When a neutral Te vacancy (V(Te)) (next to 3 Co and 2 Nb) in NbCo₂Te₃ (space group P2₁/m, monoclinic) (periodic cell with 24 atoms) is calculated with DFT (LDA), the electronic density of states near the Fermi level (within about 0.4 eV) is 0.945 states/eV per atom, the DOS spin polarization near E_F is -35.32 %, the total magnetization of the cell is 8.034 μ_B and the maximum spin magnetic moment on a single atom is 1.224 μ_B.

We ran HSEsol on substitutional Mn on the W site (Mn(W)) in ordered W₀.₅Mo₂.₅Al (space group P4̄m2, tetragonal) (site fraction 1/4) and found that its electronic density of states near the Fermi level (within about 0.4 eV) is 0.378 states/eV per atom.

When Ni₃RhAg₂Cu₆ (space group I4mm, tetragonal) is calculated with hybrid DFT (HSE06), the electronic density of states near the Fermi level (within about 0.4 eV) is 0.268 states/eV per atom, the DOS spin polarization near E_F is -12.25 % and the maximum spin magnetic moment on a single atom is 0.959 μ_B.

We ran SOGGA11 on Nb2VCr (space group Cmmm) and found that its electronic density of states near the Fermi level (within about 0.4 eV) is 1.365 states/eV per atom.

We ran DFT-PBEsol on a neutral Al-on-Ge antisite (Al(Ge)) in Co₂Al₂Ge (space group P3̄m1, trigonal) (periodic cell with 30 atoms) and found that its electronic density of states near the Fermi level (within about 0.4 eV) is 0.638 states/eV per atom.

When a neutral La vacancy in LaYAgAl (space group F-43m) (32-atom cell) is calculated with hybrid DFT (HSE06), the electronic density of states near the Fermi level (within about 0.4 eV) is 0.590 states/eV per atom.

When substitutional Au on the Pd site (Au(Pd)) (site 3 of 4) in keithconnite (Pd₂₀Te₇) (site fraction 1/20) is calculated with hybrid DFT (HSE06), the electronic density of states near the Fermi level (within about 0.4 eV) is 0.332 states/eV per atom.

When Ta3Nb5N8 (space group P-6m2) is calculated with hybrid DFT (HSE06), the electronic density of states near the Fermi level (within about 0.4 eV) is 0.142 states/eV per atom.

When a neutral In vacancy (V(In)) (next to 3 N) in In₅N₂PAs₂ (space group Imm2, orthorhombic) (periodic cell with 30 atoms) is calculated with DFT (LDA), the electronic density of states near the Fermi level (within about 0.4 eV) is 0.334 states/eV per atom.

When a neutral In vacancy (V(In)) (next to 3 Bi and 9 In) in In₅Bi (space group R32, rhombohedral) (periodic cell with 24 atoms) is calculated with DFT (LDA), the electronic density of states near the Fermi level (within about 0.4 eV) is 0.506 states/eV per atom.

When La₂Co₂B₃C (space group P1, triclinic) is calculated with DFT (r2SCAN) (remark: doubtful: the average over energy may be far from the value at the Fermi level itself, and can even change the other way), the electronic density of states near the Fermi level (within about 0.4 eV) is 0.521 states/eV per atom.

We ran DFT-PBEsol on substitutional Li on the Ti site (Li(Ti)) in rock-salt TiN (site fraction 1/16) and found that its electronic density of states near the Fermi level (within about 0.4 eV) is 0.386 states/eV per atom.

When substitutional Y on the Sr site (Y(Sr)) in SrMg₆Ag₂ (space group P4/mmm, tetragonal) (site fraction 1/4) is calculated with DFT (r2SCAN), the electronic density of states near the Fermi level (within about 0.4 eV) is 0.413 states/eV per atom.

When Ru₂CoNi₂Al₅ (space group P4mm, tetragonal) is calculated with DFT-PBEsol, the electronic density of states near the Fermi level (within about 0.4 eV) is 0.443 states/eV per atom.

We ran DFT-PBEsol on substitutional Se on the N site (Se(N)) in MAX-phase Zr₂InN (site fraction 1/8) and found that its electronic density of states near the Fermi level (within about 0.4 eV) is 0.430 states/eV per atom.

When ordered PtS₀.₈Se₀.₆Te₀.₆ (space group P1, triclinic) is calculated with HSE06+D3(BJ), the electronic density of states near the Fermi level (within about 0.4 eV) is 0.168 states/eV per atom.

When Zn substituting for Pd (site 2 of 3) in IrPd5 (space group P-6m2) (1 in 45) is calculated with DFT (r2SCAN), the electronic density of states near the Fermi level (within about 0.4 eV) is 1.594 states/eV per atom.

When substitutional Sb on the Cr site (Sb(Cr)) in alpha-TiCr₂ (site fraction 1/16) is calculated with DFT (r2SCAN), the electronic density of states near the Fermi level (within about 0.4 eV) is 0.741 states/eV per atom.

We ran hybrid DFT (HSE06) on a neutral Si-on-Ni antisite (Si(Ni)) in Sr₂NiSi₃ (space group Pmm2, orthorhombic) (periodic cell with 24 atoms) and found that its electronic density of states near the Fermi level (within about 0.4 eV) is 0.329 states/eV per atom.

We ran DFT-PBEsol on substitutional Zr on the Ti site (Zr(Ti)) (site 1 of 2) in HfTi₂VN₄ (space group P4mm, tetragonal) (site fraction 1/8) and found that its electronic density of states near the Fermi level (within about 0.4 eV) is 0.541 states/eV per atom.

When substitutional Si on the Ge site (Si(Ge)) (4-fold site) in Ca₂Cu₄PtGe₃ (space group C222, orthorhombic) (site fraction 1/9) is calculated with DFT-PBEsol, the electronic density of states near the Fermi level (within about 0.4 eV) is 0.402 states/eV per atom.

When RuNiSi (space group P3m1, trigonal) is calculated with DFT (r2SCAN), the electronic density of states near the Fermi level (within about 0.4 eV) is 0.566 states/eV per atom.

When Hf₃B₂ (space group P4/mbm, tetragonal) is calculated with DFT-PBEsol, the electronic density of states near the Fermi level (within about 0.4 eV) is 0.799 states/eV per atom.

When ordered Sb₂AsTe₁.₅S₀.₅ (space group Cm, monoclinic) is calculated with rev-vdW-DF2, the electronic density of states near the Fermi level (within about 0.4 eV) is 0.228 states/eV per atom and the ΔH_mix relative to Sb₂AsS₂ (C2/m) and Sb₂AsTe₂ (C2/m) is 13.82 meV per atom.